{"compound": "Li3Au8", "space_group": "C2/m, monoclinic", "method": "DFT (r2SCAN)", "density of states within about 0.4 eV of the Fermi level [states/eV per atom]": 0.245}